Q: What does DFT-r2SCAN give for a •N≡Ga3 dangling bond with an added H, near the interface of Si3N4 on polar-face GaN (1.0 Å deep in GaN, interface 2, N-face (000-1) GaN/Si3N4) (remark: one site in one model; a lower structure may be missing; not checked against measurements)?
A: The binding energy (positive if bound) relative to interstitial H 4.9 Å into the GaN (Fermi level at the VBM of GaN) is 1.48 eV, the binding energy (positive if bound) relative to interstitial H 4.9 Å into the GaN (Fermi level at mid-gap of GaN) is 2.40 eV and the binding energy (positive if bound) relative to interstitial H 4.9 Å into the GaN (Fermi level at the CBM of GaN) is 2.40 eV.